First-principles data

When substitutional rhodium in C (carbon) (Fd-3m) (charge 0, spin 1/2, about C3v symmetry, nucleus: C with 4 C at 1.48 to 1.55 Å, 4.34 Å from the atom with the most spin, mean of 3 alike) is calculated with r²SCAN on HSE06 geometries, the integrated spin magnetization in the atom's Voronoi volume is 0.016 electrons.